{"formula": "surface dissociation of SiBr* to Br* + Si* on Mo(110) precovered by silicon (14.3 atoms nm⁻²)", "case": "slab area 1.12 × 10⁻¹⁴ cm² per cell", "xc": "rev-vdW-DF2", "remark": "this method missed its lab check on clean surfaces' barriers; the surface itself rearranges; a lower path, on which other bonds change too, may exist", "reaction barrier measured from the adsorbed reactant [eV]": 0.67}
{"formula": "CCHC(C)CHC* dissociation into CCHCCHC* and C* on Ru(10-11)", "xc": "RPBE//rev-vdW-DF2", "reaction barrier measured from the adsorbed reactant [eV]": 1.66}